Simulation summary

Formula, System, Theory, Remark, ¹⁷O quadrupolar coupling constant C_Q [MHz], η_Q
amorphous-phase InGaZnO4, "O atom (bonded to 2 In, 1 Ga and 1 Zn; 3.85 Å from the defect) at interstitial H (charge +1; as a hydroxyl; nearest metals Zn at 2.3 Å, Zn at 2.4 Å, Zn at 2.5 Å, In at 2.5 Å and In at 2.7 Å)", r2SCAN, such values missed their lab check; a learned potential made the glass, -1.64, 0.47